DFT results

With PBEsol, we obtain for Al3BAs4 (Cm) a G_VRH of 47.38 GPa, an E_VRH of 119.0 GPa, a Poisson's ratio (Hill) of 0.256, an empirically predicted hardness HV of 7.154 GPa and a longitudinal wave velocity of the polycrystalline aggregate of 6.029 km/s. Calculations on Au7Cu2 (P-31m, no. 162) with SevenNet-l3i5 (machine-learned potential) yield a G_VRH of 16.28 GPa, an E_VRH of 46.91 GPa, a C11 of 152.5 GPa, a C12 of 123.7 GPa, a C13 of 116.1 GPa and a C33 of 169.5 GPa. With SevenNet-0 (machine-learned potential), we obtain for W2CoNi4Cu (P4/mmm, no. 123) a G_VRH of 76.24 GPa, an E_VRH of 208.7 GPa, a C11 of 341.4 GPa, a C12 of 249.7 GPa, a C13 of 218.4 GPa and a C33 of 327.9 GPa. Calculations on CuAlBr4 (copper(I) tetrabromoaluminate) (I-4, no. 82) with PBEsol yield a G_VRH of 6.97 GPa, an E_VRH of 16.67 GPa, a C11 of 14.72 GPa, a C12 of 1.78 GPa and a C13 of 9.07 GPa. Calculations on Sc6PAs5 (C2/m, no. 12) with PET-MAD-S 1.6 (machine-learned potential) yield a G_VRH of 61.16 GPa, an E_VRH of 150.0 GPa, a Poisson's ratio (Hill) of 0.227, a longitudinal wave velocity of the polycrystalline aggregate of 6.133 km/s, a S-wave velocity of the polycrystalline material of 3.646 km/s and an elastic-constant Debye temperature TD of 440.5 K. Calculations on RhCo4 (I4/m, no. 87) with PET-OMat-S (machine-learned potential) yield a G_VRH of 83.16 GPa, an E_VRH of 208.8 GPa, a C11 of 232.6 GPa, a C12 of 82.27 GPa, a C13 of 112.8 GPa and a C33 of 199.5 GPa. With Stillinger-Weber (force field), we obtain for ordered Hg0.6Zn0.4Se0.4Te0.6 (Imm2, no. 44) a G_VRH of 16.18 GPa, an E_VRH of 43.71 GPa, a Poisson's ratio (Hill) of 0.351, a longitudinal wave velocity of the polycrystalline aggregate of 3.103 km/s, a S-wave velocity of the polycrystalline material of 1.488 km/s and an elastic-constant Debye temperature TD of 162.3 K. With SevenNet-0+D3(BJ) (machine-learned potential), we obtain for Ba2CdSe2F2 (P-4m2, no. 115) a G_VRH of 19.78 GPa, an E_VRH of 51.72 GPa, a C11 of 81.89 GPa, a C12 of 26.70 GPa, a C13 of 35.44 GPa and a C33 of 50.68 GPa. Calculations on In2GaP2As (Immm, no. 71) with PET-OMat-S (machine-learned potential) yield a G_VRH of 30.36 GPa, an E_VRH of 79.64 GPa, a Poisson's ratio (Hill) of 0.311, a longitudinal wave velocity of the polycrystalline aggregate of 4.349 km/s, a S-wave velocity of the polycrystalline material of 2.276 km/s and an elastic-constant Debye temperature TD of 276.5 K. With PET-MAD-S 1.6+D3(BJ) (machine-learned potential), we obtain for SiSe2 (silicon diselenide) (P-3m1, no. 164) a G_VRH of 25.32 GPa, an E_VRH of 62.85 GPa, an energy relative to the I-42d phase of 107.9 meV atom⁻¹ and a Poisson's ratio (Hill) of 0.241. With Stillinger-Weber (force field), we obtain for Cd3Zn3S2Te4 (Pm, no. 6) a G_VRH of 26.35 GPa, an E_VRH of 68.90 GPa, a Poisson's ratio (Hill) of 0.308, a longitudinal wave velocity of the polycrystalline aggregate of 4.155 km/s, a S-wave velocity of the polycrystalline material of 2.190 km/s and an elastic-constant Debye temperature TD of 240.3 K. Calculations on ordered Hg0.4Cd0.6Se0.6Te0.4 (Cm, no. 8) with MACE-MPA-0 (machine-learned potential) yield a G_VRH of 13.18 GPa, an E_VRH of 35.26 GPa, a Poisson's ratio (Hill) of 0.338, a longitudinal wave velocity of the polycrystalline aggregate of 2.948 km/s, a S-wave velocity of the polycrystalline material of 1.458 km/s and an elastic-constant Debye temperature TD of 152.0 K. Calculations on TiV2MoO6 (R3) with MACE-MPA-0 (machine-learned potential) (remark: doubtful: it relaxed to a cell whose proportions differ from the given one's by over 8%) yield a G_VRH of 63.01 GPa, an E_VRH of 169.8 GPa, a C11 of 270.1 GPa, a C12 of 150.7 GPa, a C13 of 155.5 GPa and a C33 of 216.2 GPa. With PET-OMat-S (machine-learned potential), we obtain for Li2MgGeTe4 (I-4, no. 82) a G_VRH of 10.91 GPa, an E_VRH of 28.48 GPa, a C11 of 33.36 GPa, a C12 of 18.31 GPa, a C13 of 20.38 GPa and a C33 of 34.50 GPa. With PET-MAD-S 1.6+D3(BJ) (machine-learned potential), we obtain for Be2Cd3SSe4 (Imm2) a G_VRH of 25.49 GPa, an E_VRH of 66.91 GPa, a Poisson's ratio (Hill) of 0.313, a longitudinal wave velocity of the polycrystalline aggregate of 4.244 km/s, a S-wave velocity of the polycrystalline material of 2.216 km/s and an elastic-constant Debye temperature TD of 261.4 K. Calculations on BiSbTe (Pnma, no. 62) (constrained to the BiAsTe lattice) with PET-MAD-S 1.6 (machine-learned potential) yield a G_VRH of 16.36 GPa, an E_VRH of 42.83 GPa, a Poisson's ratio (Hill) of 0.309, a longitudinal wave velocity of the polycrystalline aggregate of 2.711 km/s, a S-wave velocity of the polycrystalline material of 1.426 km/s and an elastic-constant Debye temperature TD of 150.3 K.